ErMnGe (space group Pnma), (101) surface plane | r²SCAN | adsorption energy of the undissociated NH3 molecule with the r²SCAN meta-GGA -1.14 eV
KMg2Cd2As3 (space group R-3m), (10-14) surface plane | r²SCAN | adsorption energy of the undissociated NH3 molecule with the r²SCAN meta-GGA -1.00 eV